Within HSE06 ΔSCF on r²SCAN+rVV10 geometries, a Cl atom (bonded to Al; accepting an H bond from O; one of 2 alike) of intact adsorbed AlMeCl2 on α-cristobalite SiO$_2$(101) surface with 4.9 single silanol groups per nm² (coverage 0.61 per nm²) (remark: not checked against measurements) is found to have a core-level Cl 2p3/2 binding-energy shift (relative to Cl bonded to Al in gaseous AlMeCl2) of -1.11 eV.